* a-InZnO (In:Zn = 1:1), O atom (bonded to 1 In and 3 Zn; to 1 In and 2 Zn without the defect; 3.09 Å from the defect) at an O vacancy holding one H (charge +1; as H on metal; the missing O was bonded to 1 In and 3 Zn; nearest metals In at 1.8 Å, Zn at 2.1 Å, Zn at 2.3 Å, Zn at 3.1 Å and Zn at 3.3 Å): DFT (r2SCAN) (remark: such values missed their lab check; a learned potential made the glass; includes a lasting rearrangement of the glass) oxygen-17 quadrupolar coupling C_Q -3.47 MHz, asymmetry parameter of the nuclear quadrupole interaction 0.59
* a-GaZnO (Ga:Zn = 5:1), O atom (bonded to 2 Ga and 2 Zn; 3.97 Å from the defect) at an O vacancy holding two H (charge +2; as one H on metal and a hydroxyl; the missing O was bonded to 3 Ga; nearest metals Ga at 1.9 Å, Ga at 2.0 Å, Ga at 2.1 Å, Zn at 3.0 Å and Ga at 3.1 Å): LAK on r2SCAN geometries (remark: such values missed their lab check; a learned potential made the glass) oxygen-17 quadrupolar coupling C_Q 1.79 MHz
* a-GaZnO (Ga:Zn = 1:1), O atom (bonded to 2 Ga and 1 Zn; 3.78 Å from the defect) at an O vacancy holding two H (charge 0; as two H on metals; the missing O was bonded to 2 Ga and 1 Zn; nearest metals Ga at 1.7 Å, Ga at 2.9 Å, Ga at 3.1 Å, Zn at 3.6 Å and Ga at 3.7 Å): DFT (r2SCAN) (remark: such values missed their lab check; a learned potential made the glass; includes a lasting rearrangement of the glass) oxygen-17 quadrupolar coupling C_Q 5.28 MHz, asymmetry parameter of the nuclear quadrupole interaction 0.05
* amorphous Ga-Zn oxide (Ga:Zn = 1:2), O atom (bonded to 4 Zn; 4.00 Å from the defect) at interstitial H (charge -1; as a hydroxyl; nearest metals Zn at 2.2 Å, Zn at 2.4 Å, Zn at 2.4 Å, Zn at 2.4 Å and Zn at 2.7 Å): HSE06 on r2SCAN geometries (remark: such values missed their lab check; a learned potential made the glass; metals trap two of the electrons, and in HSE06 such forms are almost never as stable as charge +1; includes a lasting rearrangement of the glass) oxygen-17 quadrupolar coupling C_Q 3.79 MHz
* amorphous-phase In2O3, O atom (bonded to 4 In; 2.53 Å from the defect) at an O vacancy with one H 3.3 Å away (charge -1; as H on metal; the missing O was bonded to 3 In; the metals nearest to the vacant site are In at 1.4 Å, In at 1.9 Å, In at 2.3 Å, In at 3.1 Å and In at 3.8 Å): DFT (r2SCAN) (remark: such values missed their lab check; a learned potential made the glass; metals trap two of the electrons, and in HSE06 such forms are almost never as stable as charge +1) oxygen-17 quadrupolar coupling C_Q -0.76 MHz, asymmetry parameter of the nuclear quadrupole interaction 0.85
* amorphous indium gallium zinc oxide with an atomic ratio of In:Ga:Zn = 5:1:3, O atom (bonded to 1 In, 1 Ga and 1 Zn at 1.85 to 2.07 Å), sample 6, generated by quenching, no defect introduced: HSE06 on r2SCAN geometries (remark: such values missed their lab check; a learned potential made the glass) oxygen-17 quadrupolar coupling C_Q 4.30 MHz
* amorphous In-Ga oxide (In:Ga = 1:5), O atom (bonded to 3 Ga at 1.81 to 1.98 Å), defect-free, quenched sample 6: DFT (r2SCAN) (remark: such values missed their lab check; a learned potential made the glass) oxygen-17 quadrupolar coupling C_Q 4.74 MHz, asymmetry parameter of the nuclear quadrupole interaction 0.57
* amorphous indium gallium zinc oxide with an atomic ratio of In:Ga:Zn = 2:1:3, O atom (bonded to 2 Ga and 1 Zn; 3.57 Å from the defect) at interstitial H (charge -1; as a hydroxyl; nearest metals Zn at 2.4 Å, Ga at 2.5 Å, Ga at 2.5 Å, Ga at 2.6 Å and Zn at 3.3 Å): HSE06 on r2SCAN geometries (remark: such values missed their lab check; a learned potential made the glass; metals trap two of the electrons, and in HSE06 such forms are almost never as stable as charge +1; includes a lasting rearrangement of the glass) oxygen-17 quadrupolar coupling C_Q 4.52 MHz
* amorphous In-Ga oxide (In:Ga = 3:1), O atom (bonded to 4 In; 3.23 Å from the defect) at an O vacancy with one H 3.2 Å away (charge -1; as H on metal; the missing O was bonded to 4 In; the metals nearest to the vacant site are In at 1.8 Å, In at 1.8 Å, In at 2.4 Å, In at 3.8 Å and In at 3.8 Å): DFT (r2SCAN) (remark: such values missed their lab check; a learned potential made the glass; metals trap two of the electrons, and in HSE06 such forms are almost never as stable as charge +1; the sign means little, as η is near 1) oxygen-17 quadrupolar coupling C_Q -2.21 MHz, asymmetry parameter of the nuclear quadrupole interaction 0.95
* a-InZnO (In:Zn = 2:1), O atom (bonded to 3 In and 1 Zn; 3.41 Å from the defect) at interstitial H (charge -1; as a hydroxyl; nearest metals In at 2.4 Å, In at 2.6 Å, Zn at 2.7 Å, Zn at 2.7 Å and In at 2.8 Å): LAK on r2SCAN geometries (remark: such values missed their lab check; a learned potential made the glass; it may ionize in a larger cell; metals trap two of the electrons, and in HSE06 such forms are almost never as stable as charge +1) oxygen-17 quadrupolar coupling C_Q -1.38 MHz
* amorphous indium gallium zinc oxide with an atomic ratio of In:Ga:Zn = 2:3:1, O atom (bonded to 2 Ga and 1 Zn at 1.84 to 1.90 Å), sample 5, generated by quenching, no defect introduced: HSE06 on r2SCAN geometries (remark: such values missed their lab check; a learned potential made the glass) oxygen-17 quadrupolar coupling C_Q 5.70 MHz
* amorphous indium gallium zinc oxide with an atomic ratio of In:Ga:Zn = 1:3:6, O atom (neighbours Ga at 1.95 Å (which has 5 O), In at 2.10 Å (5 O), Zn at 2.13 Å (4 O), Zn at 2.13 Å (4 O); 3.1 Å from the defect) at an O vacancy holding one H (charge +1; as H on metal; the missing O was bonded to 3 In and 1 Zn; nearest metals In at 2.2 Å, In at 2.5 Å, Zn at 2.5 Å, In at 2.5 Å and In at 3.0 Å): LAK on r2SCAN geometries (remark: such values missed their lab check; a learned potential made the glass) oxygen-17 quadrupolar coupling C_Q -1.94 MHz, asymmetry parameter of the nuclear quadrupole interaction 0.24
* amorphous indium gallium zinc oxide with an atomic ratio of In:Ga:Zn = 1:2:1, O atom (bonded to 2 In and 1 Ga; 2.99 Å from the defect) at an O vacancy holding one H (charge +1; as H on metal; the missing O was bonded to 1 In and 2 Ga; nearest metals Ga at 1.6 Å, Ga at 2.8 Å, In at 2.8 Å, In at 2.9 Å and Zn at 3.2 Å): DFT (r2SCAN) (remark: such values missed their lab check; a learned potential made the glass) oxygen-17 quadrupolar coupling C_Q 3.41 MHz, asymmetry parameter of the nuclear quadrupole interaction 0.14
* a-InZnO (In:Zn = 1:5), O atom (bonded to 1 In and 3 Zn at 1.91 to 2.16 Å), sample 6, generated by quenching, no defect introduced: DFT (r2SCAN) (remark: such values missed their lab check; a learned potential made the glass) oxygen-17 quadrupolar coupling C_Q -0.74 MHz, asymmetry parameter of the nuclear quadrupole interaction 0.59
* a-InGaO (In:Ga = 2:1), O atom (bonded to 3 In and 1 Ga; 2.99 Å from the defect) at an O vacancy (charge 0; the missing O was bonded to 4 In; nearest metals In at 1.7 Å, In at 1.9 Å, In at 2.3 Å, In at 2.4 Å and Ga at 3.5 Å): HSE06 on r2SCAN geometries (remark: such values missed their lab check; a learned potential made the glass; it may ionize in a larger cell) oxygen-17 quadrupolar coupling C_Q 3.78 MHz
* amorphous-phase Ga2O3, O atom (bonded to 3 Ga; 2.90 Å from the defect) at an O vacancy (charge 0; the missing O was bonded to 3 Ga; nearest metals Ga at 1.4 Å, Ga at 1.7 Å, Ga at 2.5 Å, Ga at 3.3 Å and Ga at 3.4 Å): DFT (r2SCAN) (remark: such values missed their lab check; a learned potential made the glass) oxygen-17 quadrupolar coupling C_Q 5.49 MHz, asymmetry parameter of the nuclear quadrupole interaction 0.53